Within hybrid DFT (HSE06), La2Zr3O9 (C2/m) is found to have a theoretical band gap of 4.9 eV.
Within DFT (r2SCAN), Ni6Zn5Ga (P2/m) is found to have a formation energy of -0.3 eV per atom.